* KAu (potassium auride) (Pm-3m, cubic): DFT (r2SCAN) interband part of Im ε(ω) at a photon energy of 0.5 eV 0.00, interband part of Im ε(ω) at a photon energy of 0.75 eV 0.00, interband part of Im ε(ω) at a photon energy of 1 eV 0.00, interband part of Im ε(ω) at a photon energy of 1.25 eV 0.00, interband part of Im ε(ω) at a photon energy of 1.5 eV 0.00, interband part of Im ε(ω) at a photon energy of 2 eV 1.5
* BaCaCuSi3 (Fmmm, orthorhombic): DFT (r2SCAN) interband part of Im ε(ω) at a photon energy of 0.5 eV 9.6, interband part of Im ε(ω) at a photon energy of 0.75 eV 9.7, interband part of Im ε(ω) at a photon energy of 1 eV 20, interband part of Im ε(ω) at a photon energy of 1.25 eV 14, interband part of Im ε(ω) at a photon energy of 1.5 eV 13, interband part of Im ε(ω) at a photon energy of 2 eV 12
* MgIr2 (P6_3/mmc, hexagonal): DFT (r2SCAN) interband part of Im ε(ω) at a photon energy of 0.5 eV 36, interband part of Im ε(ω) at a photon energy of 0.75 eV 22, interband part of Im ε(ω) at a photon energy of 1 eV 36, interband part of Im ε(ω) at a photon energy of 1.25 eV 44, interband part of Im ε(ω) at a photon energy of 1.5 eV 43, interband part of Im ε(ω) at a photon energy of 2 eV 32
* MnNi2Ir (I-4m2, tetragonal): DFT (r2SCAN) interband part of Im ε(ω) at a photon energy of 0.5 eV 153, interband part of Im ε(ω) at a photon energy of 0.75 eV 94, interband part of Im ε(ω) at a photon energy of 1 eV 59, interband part of Im ε(ω) at a photon energy of 1.25 eV 44, interband part of Im ε(ω) at a photon energy of 1.5 eV 34, interband part of Im ε(ω) at a photon energy of 2 eV 37
* CoIrAl2 (P4/mmm, tetragonal): DFT (r2SCAN) interband part of Im ε(ω) at a photon energy of 0.5 eV 31, interband part of Im ε(ω) at a photon energy of 0.75 eV 32, interband part of Im ε(ω) at a photon energy of 1 eV 26, interband part of Im ε(ω) at a photon energy of 1.25 eV 16, interband part of Im ε(ω) at a photon energy of 1.5 eV 16, interband part of Im ε(ω) at a photon energy of 2 eV 19
* SnTaS2 (P6_3/mmc, hexagonal): DFT (r2SCAN) interband part of Im ε(ω) at a photon energy of 0.5 eV 23, interband part of Im ε(ω) at a photon energy of 0.75 eV 7.5, interband part of Im ε(ω) at a photon energy of 1 eV 12, interband part of Im ε(ω) at a photon energy of 1.25 eV 9.3, interband part of Im ε(ω) at a photon energy of 1.5 eV 9.4, interband part of Im ε(ω) at a photon energy of 2 eV 8.7
* Sc4CoPt3 (I4/mmm, tetragonal): DFT (r2SCAN) interband part of Im ε(ω) at a photon energy of 0.5 eV 66, interband part of Im ε(ω) at a photon energy of 0.75 eV 35, interband part of Im ε(ω) at a photon energy of 1 eV 21, interband part of Im ε(ω) at a photon energy of 1.25 eV 22, interband part of Im ε(ω) at a photon energy of 1.5 eV 16, interband part of Im ε(ω) at a photon energy of 2 eV 12
* Ca3Pd4In4 (Immm): DFT (r2SCAN) interband part of Im ε(ω) at a photon energy of 0.5 eV 83, interband part of Im ε(ω) at a photon energy of 0.75 eV 43, interband part of Im ε(ω) at a photon energy of 1 eV 28, interband part of Im ε(ω) at a photon energy of 1.25 eV 32, interband part of Im ε(ω) at a photon energy of 1.5 eV 23, interband part of Im ε(ω) at a photon energy of 2 eV 12
* Y2Ni2Si3 (Cmcm, orthorhombic): DFT (r2SCAN) interband part of Im ε(ω) at a photon energy of 3 eV 13, interband part of Im ε(ω) at a photon energy of 5 eV 10
* Ag2Zn5 (C2/m, monoclinic): DFT (r2SCAN) interband part of Im ε(ω) at a photon energy of 0.5 eV 37, interband part of Im ε(ω) at a photon energy of 0.75 eV 45, interband part of Im ε(ω) at a photon energy of 1 eV 51, interband part of Im ε(ω) at a photon energy of 1.25 eV 37, interband part of Im ε(ω) at a photon energy of 1.5 eV 28, interband part of Im ε(ω) at a photon energy of 2 eV 20
* Mg2TaAlB8 (P6/mmm, hexagonal): DFT (r2SCAN) interband part of Im ε(ω) at a photon energy of 0.5 eV 24, interband part of Im ε(ω) at a photon energy of 0.75 eV 23, interband part of Im ε(ω) at a photon energy of 1 eV 23, interband part of Im ε(ω) at a photon energy of 1.25 eV 17, interband part of Im ε(ω) at a photon energy of 1.5 eV 15, interband part of Im ε(ω) at a photon energy of 2 eV 12
* SrCa2ZnN (P4/mmm): r2SCAN+rVV10 interband part of Im ε(ω) at a photon energy of 0.5 eV 8.7, interband part of Im ε(ω) at a photon energy of 0.75 eV 30, interband part of Im ε(ω) at a photon energy of 1 eV 29, interband part of Im ε(ω) at a photon energy of 1.25 eV 13, interband part of Im ε(ω) at a photon energy of 1.5 eV 8.2, interband part of Im ε(ω) at a photon energy of 2 eV 4.5
* Y4Ru3Au (P4/mmm, tetragonal): DFT (r2SCAN) interband part of Im ε(ω) at a photon energy of 0.5 eV 81, interband part of Im ε(ω) at a photon energy of 0.75 eV 48, interband part of Im ε(ω) at a photon energy of 1 eV 33, interband part of Im ε(ω) at a photon energy of 1.25 eV 19, interband part of Im ε(ω) at a photon energy of 1.5 eV 21, interband part of Im ε(ω) at a photon energy of 2 eV 12
* SrGa2Sn2 (I4/mmm): DFT (r2SCAN) interband part of Im ε(ω) at a photon energy of 0.5 eV 30, interband part of Im ε(ω) at a photon energy of 0.75 eV 13, interband part of Im ε(ω) at a photon energy of 1 eV 8.7, interband part of Im ε(ω) at a photon energy of 1.25 eV 7.1, interband part of Im ε(ω) at a photon energy of 1.5 eV 8.3, interband part of Im ε(ω) at a photon energy of 2 eV 30
* La4SiN2 (Cmcm): DFT (r2SCAN) interband part of Im ε(ω) at a photon energy of 3 eV 11, interband part of Im ε(ω) at a photon energy of 5 eV 6.3
* CaZn4Ge2 (P2/m, monoclinic): DFT (r2SCAN) interband part of Im ε(ω) at a photon energy of 0.5 eV 31, interband part of Im ε(ω) at a photon energy of 0.75 eV 17, interband part of Im ε(ω) at a photon energy of 1 eV 17, interband part of Im ε(ω) at a photon energy of 1.25 eV 24, interband part of Im ε(ω) at a photon energy of 1.5 eV 25, interband part of Im ε(ω) at a photon energy of 2 eV 26
* C40 TaSi2 (P6222): DFT (r2SCAN) interband part of Im ε(ω) at a photon energy of 3 eV 23, interband part of Im ε(ω) at a photon energy of 5 eV 19
* Sr4Zn6F19 (I23, cubic): DFT (r2SCAN) interband part of Im ε(ω) at a photon energy of 0.5 eV 0.18, interband part of Im ε(ω) at a photon energy of 0.75 eV 0.91, interband part of Im ε(ω) at a photon energy of 1 eV 0.46, interband part of Im ε(ω) at a photon energy of 1.25 eV 0.18, interband part of Im ε(ω) at a photon energy of 1.5 eV 0.16, interband part of Im ε(ω) at a photon energy of 2 eV 0.07
* La2IrZn2 (C2/m, monoclinic): DFT (r2SCAN) interband part of Im ε(ω) at a photon energy of 0.5 eV 71, interband part of Im ε(ω) at a photon energy of 0.75 eV 48, interband part of Im ε(ω) at a photon energy of 1 eV 38, interband part of Im ε(ω) at a photon energy of 1.25 eV 31, interband part of Im ε(ω) at a photon energy of 1.5 eV 26, interband part of Im ε(ω) at a photon energy of 2 eV 14
* Sr3Ag2Al4 (C2/m): DFT (r2SCAN) interband part of Im ε(ω) at a photon energy of 0.5 eV 62, interband part of Im ε(ω) at a photon energy of 0.75 eV 46, interband part of Im ε(ω) at a photon energy of 1 eV 30, interband part of Im ε(ω) at a photon energy of 1.25 eV 25, interband part of Im ε(ω) at a photon energy of 1.5 eV 21, interband part of Im ε(ω) at a photon energy of 2 eV 12
* Y2PdPt (P21/m): DFT (r2SCAN) interband part of Im ε(ω) at a photon energy of 0.5 eV 33, interband part of Im ε(ω) at a photon energy of 0.75 eV 34, interband part of Im ε(ω) at a photon energy of 1 eV 24, interband part of Im ε(ω) at a photon energy of 1.25 eV 21, interband part of Im ε(ω) at a photon energy of 1.5 eV 18, interband part of Im ε(ω) at a photon energy of 2 eV 14
* V4Mo3Pd (P4/mmm): DFT (r2SCAN) interband part of Im ε(ω) at a photon energy of 3 eV 22, interband part of Im ε(ω) at a photon energy of 5 eV 11
* MgRh6In5 (Cmmm, orthorhombic): DFT (r2SCAN) interband part of Im ε(ω) at a photon energy of 3 eV 11, interband part of Im ε(ω) at a photon energy of 5 eV 9.3
* CaAc2InN (P4/mmm, tetragonal): r2SCAN+rVV10 interband part of Im ε(ω) at a photon energy of 0.5 eV 33, interband part of Im ε(ω) at a photon energy of 0.75 eV 22, interband part of Im ε(ω) at a photon energy of 1 eV 17, interband part of Im ε(ω) at a photon energy of 1.25 eV 17, interband part of Im ε(ω) at a photon energy of 1.5 eV 17, interband part of Im ε(ω) at a photon energy of 2 eV 16
* Nb3Ru4Zn (P4/mmm, tetragonal): DFT (r2SCAN) interband part of Im ε(ω) at a photon energy of 0.5 eV 46, interband part of Im ε(ω) at a photon energy of 0.75 eV 41, interband part of Im ε(ω) at a photon energy of 1 eV 28, interband part of Im ε(ω) at a photon energy of 1.25 eV 30, interband part of Im ε(ω) at a photon energy of 1.5 eV 37, interband part of Im ε(ω) at a photon energy of 2 eV 34
* Mg4Pd2Ga3 (C2/m): DFT (r2SCAN) interband part of Im ε(ω) at a photon energy of 3 eV 12, interband part of Im ε(ω) at a photon energy of 5 eV 4.8
* SrAuZn2Sn (I4mm, tetragonal): DFT (r2SCAN) interband part of Im ε(ω) at a photon energy of 0.5 eV 15, interband part of Im ε(ω) at a photon energy of 0.75 eV 15, interband part of Im ε(ω) at a photon energy of 1 eV 16, interband part of Im ε(ω) at a photon energy of 1.25 eV 15, interband part of Im ε(ω) at a photon energy of 1.5 eV 22, interband part of Im ε(ω) at a photon energy of 2 eV 23
* Sr2Cu6P5 (I4/mmm, tetragonal): DFT (r2SCAN) interband part of Im ε(ω) at a photon energy of 3 eV 12, interband part of Im ε(ω) at a photon energy of 5 eV 7.9
* Hf4ZnGeC2 (P-6m2): DFT (r2SCAN) interband part of Im ε(ω) at a photon energy of 0.5 eV 62, interband part of Im ε(ω) at a photon energy of 0.75 eV 39, interband part of Im ε(ω) at a photon energy of 1 eV 41, interband part of Im ε(ω) at a photon energy of 1.25 eV 33, interband part of Im ε(ω) at a photon energy of 1.5 eV 17, interband part of Im ε(ω) at a photon energy of 2 eV 19
* ScCuAl2 (Cmcm, orthorhombic): DFT (r2SCAN) interband part of Im ε(ω) at a photon energy of 3 eV 15, interband part of Im ε(ω) at a photon energy of 5 eV 12
* AuSn (P2_1/m, monoclinic): DFT (r2SCAN) interband part of Im ε(ω) at a photon energy of 0.5 eV 91, interband part of Im ε(ω) at a photon energy of 0.75 eV 60, interband part of Im ε(ω) at a photon energy of 1 eV 41, interband part of Im ε(ω) at a photon energy of 1.25 eV 31, interband part of Im ε(ω) at a photon energy of 1.5 eV 25, interband part of Im ε(ω) at a photon energy of 2 eV 18
* SrRh (Cmcm, orthorhombic): DFT (r2SCAN) interband part of Im ε(ω) at a photon energy of 3 eV 9.6, interband part of Im ε(ω) at a photon energy of 5 eV 4.7